Q: What does r²SCAN give for ZnInF3 [Pm-3m, no. 221]?
A: The Zn 3d orbital occupancy per atom is 10, the DOS-weighted average of E − E_VBM over occupied Zn 3d states is -5.29 eV, the In 5s orbital occupancy per atom is 1.9, the DOS-weighted average of E − E_VBM over occupied In 5s states is -1.40 eV, the In 5p orbital occupancy per atom is 0.5 and the DOS-weighted average of E − E_VBM over occupied In 5p states is -4.65 eV.

Q: What does r²SCAN give for Y5BSe4 [I4/m]?
A: The Y 4d orbital occupancy per atom is 2.0, the B 2p orbital occupancy per atom is 2.7, the DOS-weighted average of E − E_F over occupied B 2p states is -1.50 eV, the Se 4p orbital occupancy per atom is 4.6 and the DOS-weighted average of E − E_F over occupied Se 4p states is -4.87 eV.

Task: estimate the r²SCAN result for MgCo6P4 [P-6m2, no. 187].
Answer: Co 3d orbital occupancy per atom 8.0, DOS-weighted average of E − E_F over occupied Co 3d states -2.34 eV, P 3p orbital occupancy per atom 3.8 and DOS-weighted average of E − E_F over occupied P 3p states -5.56 eV

Q: What does r²SCAN give for AgZrSnS4 [Imma, no. 74]?
A: The S 3p orbital occupancy per atom is 4.7 and the DOS-weighted average of E − E_F over occupied S 3p states is -3.55 eV.

Task: estimate the r²SCAN result for Y2RuSi2 [P4/mbm, no. 127].
Answer: Y 4d orbital occupancy per atom 2.1, DOS-weighted average of E − E_F over occupied Y 4d states -2.33 eV, Ru 4d orbital occupancy per atom 7.4, DOS-weighted average of E − E_F over occupied Ru 4d states -1.75 eV, Si 3p orbital occupancy per atom 2.9 and DOS-weighted average of E − E_F over occupied Si 3p states -2.70 eV

Task: estimate the r²SCAN result for NdPdGe2 [Cmcm, no. 63].
Answer: Nd 5d orbital occupancy per atom 2.1, DOS-weighted average of E − E_F over occupied Nd 5d states -2.44 eV, Pd 4d orbital occupancy per atom 9.2, DOS-weighted average of E − E_F over occupied Pd 4d states -3.99 eV, Ge 4s orbital occupancy per atom 1.4 and DOS-weighted average of E − E_F over occupied Ge 4s states -8.87 eV

Q: What does r²SCAN give for Fe3Ni6Ge [P21/m]?
A: The Fe 3d orbital occupancy per atom is 6.6, the DOS-weighted average of E − E_F over occupied Fe 3d states is -3.24 eV, the Ni 3d orbital occupancy per atom is 8.8, the DOS-weighted average of E − E_F over occupied Ni 3d states is -2.36 eV, the Ge 4s orbital occupancy per atom is 1.5 and the DOS-weighted average of E − E_F over occupied Ge 4s states is -9.85 eV.

Task: estimate the r²SCAN result for Ba4Ga3Si20 [Pm-3n].
Answer: Si 3p orbital occupancy per atom 3.0 and DOS-weighted average of E − E_F over occupied Si 3p states -4.50 eV

Q: What does r²SCAN give for Pd3Bi2As2 [P21/c, no. 14]?
A: The As 4s orbital occupancy per atom is 1.7, the DOS-weighted average of E − E_F over occupied As 4s states is -11.27 eV, the As 4p orbital occupancy per atom is 3.4 and the DOS-weighted average of E − E_F over occupied As 4p states is -3.62 eV.

Q: What does r2SCAN+rVV10 give for BaBi2O4 [C2/m, no. 12]?
A: The O 2p orbital occupancy per atom is 5.1 and the DOS-weighted average of E − E_VBM over occupied O 2p states is -1.73 eV.

Task: estimate the r2SCAN+rVV10 result for K2SiTe5 [I4/mcm].
Answer: K 3p orbital occupancy per atom 6.0, DOS-weighted average of E − E_VBM over occupied K 3p states -14.33 eV, Si 3p orbital occupancy per atom 2.5, Te 5s orbital occupancy per atom 1.8, DOS-weighted average of E − E_VBM over occupied Te 5s states -10.88 eV and Te 5p orbital occupancy per atom 4.4

Task: estimate the r2SCAN+rVV10 result for RbCdIn2Br5 [I4/mcm, no. 140].
Answer: Rb 4p orbital occupancy per atom 6.0, DOS-weighted average of E − E_VBM over occupied Rb 4p states -10.52 eV, Cd 4d orbital occupancy per atom 10, DOS-weighted average of E − E_VBM over occupied Cd 4d states -8.73 eV, In 5s orbital occupancy per atom 1.9 and DOS-weighted average of E − E_VBM over occupied In 5s states -2.79 eV